DFT results

Compound & Space group & Case & Theory & Remark & Result \\
\hline
ZnO & - & V_O-Ag_Zn complex, charge 0, spin 1/2, about Cs symmetry, nucleus: O with 4 Zn at 1.94 to 2.00 Å, 4.35 Å from the atom with the most spin, mean of 2 alike & hybrid DFT (HSE06) & this charge is never the stable one & a_iso(¹⁷O) -11.1 MHz; ¹⁷O anisotropic hfi parameter (A∥ − a)/2 -3.95 MHz; ¹⁷O CQ -0.81 MHz; EFG asymmetry parameter η 0.24; spin-up minus spin-down electron count in the atom's Voronoi cell 0.024 electrons; s-orbital spin population in the atom's PAW sphere 0.001 electrons \\
MgO & - & Ti_Mg-B_Mg complex, charge -1, spin 1, about Cs symmetry, nucleus: O with 4 Mg at 1.89 to 2.09 Å and 1 Ti at 2.08 Å, 2.08 Å from the atom with the most spin & r2SCAN on HSE06 geometries & in a test radical the isotropic part was over 25% off the all-electron value & a_iso(¹⁷O) 9.86 MHz; ¹⁷O anisotropic hfi parameter (A∥ − a)/2 1.23 MHz \\
α-Al2O3 & R-3c & Zr_Al-C_O complex, charge 0, spin 1/2, about C1 symmetry, nucleus: O with 4 Al at 1.85 to 2.01 Å, 2.66 Å from the atom with the most spin & r2SCAN on HSE06 geometries & in a test radical the isotropic part was over 25% off the all-electron value & a_iso(¹⁷O) -16.7 MHz; ¹⁷O anisotropic hfi parameter (A∥ − a)/2 -6.19 MHz \\
monoclinic HfO2 & - & Zr_Hf-Sc_Hf complex, charge 0, spin 1/2, about C1 symmetry, nucleus: O with 2 Hf at 2.02 to 2.11 Å and 1 Sc at 2.06 Å, 2.77 Å from the atom with the most spin & hybrid DFT (HSE06) & - & a_iso(¹⁷O) -6.34 MHz; ¹⁷O anisotropic hfi parameter (A∥ − a)/2 -6.02 MHz; ¹⁷O CQ 0.70 MHz; EFG asymmetry parameter η 0.50; spin-up minus spin-down electron count in the atom's Voronoi cell 0.034 electrons; s-orbital spin population in the atom's PAW sphere 0.001 electrons \\
monoclinic ZrO2 & P21/c & C on O's site next to Ca on Zr's site, charge -1, spin 1/2, on the O site with 3 Zr at a mean 2.09 Å, about C1 symmetry, nucleus: O with 4 Zr at 2.12 to 2.27 Å, 2.7 Å from the atom with the most spin & DD-PBE0 on HSE06 geometries & - & a_iso(¹⁷O) -6.20 MHz; ¹⁷O anisotropic hfi parameter (A∥ − a)/2 -2.02 MHz; ¹⁷O CQ -0.83 MHz; spin-up minus spin-down electron count in the atom's Voronoi cell 0.014 electrons \\
ordered Hf0.5Zr0.5O2 & Pc & W_Hf-Ga_Hf complex, polar orthorhombic phase, Hf and Zr in alternate (001) planes, charge -2, spin 3/2, about C1 symmetry, nucleus: O with 1 Ga at 1.93 Å, 1 W at 2.10 Å and 1 Zr at 2.13 Å, 2.1 Å from the atom with the most spin & r2SCAN on HSE06 geometries & in a test radical the isotropic part was over 25% off the all-electron value & a_iso(¹⁷O) -3.84 MHz; ¹⁷O anisotropic hfi parameter (A∥ − a)/2 1.89 MHz \\
tetragonal GeO2 & - & N_O-N_O complex, charge -1, spin 1/2, about C1 symmetry, nucleus: O with 3 Ge at 1.86 to 2.00 Å, 2.68 Å from the atom with the most spin & DD-PBE0 on HSE06 geometries & - & a_iso(¹⁷O) -3.23 MHz; ¹⁷O anisotropic hfi parameter (A∥ − a)/2 -2.62 MHz; ¹⁷O CQ 7.89 MHz; spin-up minus spin-down electron count in the atom's Voronoi cell 0.013 electrons \\
α-quartz SiO2 & P3221 & Zr on Si's site next to interstitial Cu, charge +2, spin 1/2, about C1 symmetry, nucleus: O with 1 Si at 1.66 Å, 1 Cu at 1.88 Å and 1 Zr at 2.06 Å, 1.88 Å from the atom with the most spin & DD-PBE0 on HSE06 geometries & - & a_iso(¹⁷O) -30.6 MHz; ¹⁷O anisotropic hfi parameter (A∥ − a)/2 -9.48 MHz; ¹⁷O CQ 4.19 MHz; spin-up minus spin-down electron count in the atom's Voronoi cell 0.046 electrons \\
zircon-type HfSiO4 & - & Y_Hf-Ti_Hf complex, charge 0, spin 1/2, about C1 symmetry, nucleus: O with 1 Si at 1.67 Å, 1 Ti at 2.04 Å and 1 Hf at 2.69 Å, 2.21 Å from the atom with the most spin & PBEsol on HSE06 geometries & - & a_iso(¹⁷O) -38.5 MHz; ¹⁷O anisotropic hfi parameter (A∥ − a)/2 -54.7 MHz; ¹⁷O CQ 5.98 MHz; spin-up minus spin-down electron count in the atom's Voronoi cell 0.352 electrons \\
β-Ga2O3 & - & N_O-Li_Ga complex, charge 0, spin 1/2, on the O site with 3 Ga at a mean 1.91 Å and the Ga site with 6 O at a mean 2.00 Å, about C1 symmetry, nucleus: O with 1 N at 1.36 Å and 1 Ga at 1.96 Å, 1.36 Å from the atom with the most spin & hybrid DFT (HSE06) & - & a_iso(¹⁷O) -27.1 MHz; ¹⁷O anisotropic hfi parameter (A∥ − a)/2 -41.1 MHz; ¹⁷O CQ -11.3 MHz; EFG asymmetry parameter η 0.13; spin-up minus spin-down electron count in the atom's Voronoi cell 0.222 electrons; s-orbital spin population in the atom's PAW sphere 0.004 electrons \\
bixbyite In2O3 & - & Ti_In-C_O complex, charge +2, spin 1/2, on the In site with 6 O at a mean 2.19 Å, about C1 symmetry, nucleus: O with 1 C at 1.37 Å and 1 Ti at 2.00 Å, 1.37 Å from the atom with the most spin & DD-PBE0 on HSE06 geometries & - & a_iso(¹⁷O) -19.2 MHz; ¹⁷O anisotropic hfi parameter (A∥ − a)/2 -30.2 MHz; ¹⁷O CQ -5.58 MHz; spin-up minus spin-down electron count in the atom's Voronoi cell 0.178 electrons \\